Computed values

Within DFT (PBEsol), cubic CABB (+2.4% biaxial strain in (001), no Poisson relaxation) is found to have an average nearest-neighbor distance of 3.048 angstrom, a shortest center-to-vertex distance in the Ag coordination polyhedron of 2.734 angstrom and a longest Ag bond length in the first coordination shell of 2.853 angstrom.
HfZr<sub>2</sub>Mg<sub>3</sub> in I4/mmm was studied in PET-OMAD-S (machine-learned potential), where its lowest q = 0 optical phonon frequency ν<sub>opt</sub> (minus sign if imaginary) equals 62.28 cm^-1.